Simulation summary

Q: What does r2SCAN+rVV10 give for the (112) face of hafnium titanium oxide HfTi$_{3}$O$_{8}$ (space group #115)?
A: The surface energy σ is 1.22 J/m².

Task: estimate the r²SCAN result for the (11-20) face of Ba-Pt compound BaPt$_{5}$ (space group #191).
Answer: surface energy σ 1.50 J/m²

Task: estimate the r²SCAN result for the (11-20) face of indium hafnium oxide In$_{3}$HfO$_{6}$ (space group #148).
Answer: surface energy σ 0.20 J/m²

Task: estimate the r²SCAN result for the (11-3) face of Zr-Re compound Zr$_{8}$Re (space group #12).
Answer: surface energy σ 1.67 J/m²

Q: What does r2SCAN+U give for the (001) face of calcium iron scandium oxide CaFeScO$_{4}$ (space group #11)?
A: The surface energy σ is 1.27 J/m².

Task: estimate the r²SCAN result for the (0001) face of Hf$_{6}$CN (space group #163).
Answer: surface energy σ 2.26 J/m²

Task: estimate the r²SCAN result for the (110) surface of Hf6InSb (space group Pm-3).
Answer: surface energy σ 1.70 J/m²

Task: estimate the r2SCAN+rVV10 result for the (010) face of Li$_{2}$GeAs$_{2}$ (space group #43).
Answer: surface energy σ 0.63 J/m²

Q: What does r²SCAN give for the (10-12) surface of AlNbO3 (space group P-6m2) (remark: may be polar)?
A: The surface energy σ is 2.23 J/m².

Task: estimate the PBEsol result for the (131) face of zinc zirconium nitride ZnZr$_{4}$N$_{6}$ (space group #12).
Answer: surface energy σ 1.15 J/m²

Q: What does r²SCAN give for the (101) face of Mn-Ru-Sn compound MnRuSn (space group #62)?
A: The surface energy σ is 1.27 J/m².

Q: What does r²SCAN give for the (210) face of zinc beryllium aluminum oxide Zn$_{3}$BeAl$_{8}$O$_{16}$ (space group #115)?
A: The surface energy σ is 1.94 J/m².